Simulation summary

B1 zinc oxide(331) slab by r²SCAN -> surface energy per unit area 1.4 J/m^2
Ti₆Sn₃C₄ (P6̄m2) by r²SCAN -> elastic shear modulus 102 GPa, Young's modulus 249 GPa
Co₂Ta₄Se₁₃(403̄) slab (C2/m), NM calculation by r²SCAN+rVV10 -> surface energy per unit area 0.3 J/m^2
Zr3TaC3Bi2 (P3m1) by r²SCAN -> elastic shear modulus 32 GPa, Young's modulus 82 GPa